- 4H-silicon carbide, platinum-for-carbon substitution (Pt_C), 4H phase, k-type C position, uncharged, defect conc. 1E20/cm3, directional avg.: r2SCAN + T-matrix and Boltzmann transport (remark: this method missed its lab check) lattice thermal conductivity at 300 K (free paths limited by boundaries to 20 nm) 23.4 W/(m K), lattice thermal conductivity at 300 K (free paths limited by boundaries to 100 nm) 46.1 W/(m K), lattice thermal conductivity at 300 K (free paths limited by boundaries to 1000 nm) 67.0 W/(m K)